DFT results

Formula; Symmetry; Theory; Remark; Static permittivity; experimental value
NaLiCl2; P4/mmm, #123; PBEsol; -; 48.4; -
LiAgCl2; Pmmn; PBEsol; -; 18.8; -
LuSbO3; R-3, #148; PBEsol; -; 20.0; -
CsO3Cl; R3m, #160; PBE; -; 6.4; -
K2BiSbO6; R3, #146; PBE; -; 8.9; -
B6P5N; P31m; PBEsol; doubtful; 9.5; -
vacancy-ordered double perovskite rubidium chloroplatinate; -; PBEsol; -; 6.4; -
Zn2SnGeO6; R3; LDA; -; 14.2; -
GaAl4P5; Imm2, #44; PBEsol; -; 10.9; -
Rb2O6IBr; R3m; PBEsol; -; 7.5; -
AlB2N3; Cmc2_1, #36; PBEsol; -; 9.0; -
Li3NbS4; P-43m, #215; PBEsol; -; 4.1; -
HfTiO4; I41md; PBEsol; -; 141.4; HfTiO4 (Pbcn): static permittivity 33.3 (ceramic, quenched (high) form)
ScGaY2N4; Pm, #6; r2SCAN; -; 15.0; -
Cs2Pt3S4; Fmmm; PBEsol; -; 9.8; -
Na4Br3Cl; Pm-3m, #221; PBE; -; 8.0; -
Ag3NbTe2S2; Cmm2, #35; PBEsol; -; 7.2; -
rhombohedral scandium(III) fluoride; R-3c, #167; r2SCAN; -; 7.5; -
rosiaite-type lead metaantimonate; -; PBE; -; 17.5; -
HfZrTi2O8; Pm, #6; PBEsol; -; 25.8; -
Y2TaNbO8; P2, #3; PBEsol; -; 16.7; -
SnSi2C3; Imm2, #44; PBE; doubtful; 11.9; -
KNaSb2O6; R3, #146; PBEsol; -; 8.0; -
Cs3RbCl4; Pm-3m, #221; PBEsol; -; 6.3; -